Task: estimate the hybrid DFT (HSE06) result for MgHf3N4 (space group Pm-3m).
Answer: theoretical energy band gap 0.00 eV

Q: What does DFT (r2SCAN) give for Tb2MgIr2 (space group C2/c, No. 15) (remark: 4f levels left out)?
A: The theoretical energy band gap is 0.00 eV.

Q: What does an optimally tuned hybrid with spin-orbit coupling give for Sr2SeBr2 (space group P-3m1, No. 164)?
A: The theoretical energy band gap is 5.43 eV.

Task: estimate the G0W0 with spin-orbit coupling result for BeGa2Te4 (space group I-4, No. 82).
Answer: theoretical energy band gap 1.62 eV

Task: estimate the hybrid DFT (HSE06) result for La2ZnNiO6 (space group R-3).
Answer: theoretical energy band gap 2.31 eV

Task: estimate the DFT (r2SCAN) result for Pd6Ag5Ga (space group Immm, No. 71).
Answer: theoretical energy band gap 0.00 eV

Task: estimate the hybrid DFT (HSE06) result for LaBiOTe2 (space group P4/nmm, No. 129).
Answer: theoretical energy band gap 0.94 eV

Task: estimate the hybrid DFT (HSE06) result for ErBiO3 (space group R3c) (remark: 4f levels left out).
Answer: theoretical energy band gap 4.26 eV